Crystal  Symmetry  Case  Theory  EA [eV]
Ba2AuN  R-3m  (11-20) surface, 18.0 Å film  HSE12s+SOC  1.91
Pb6S2SeTe3  C2/m  (010) face, 6.6 Å thin film  r²SCAN  4.35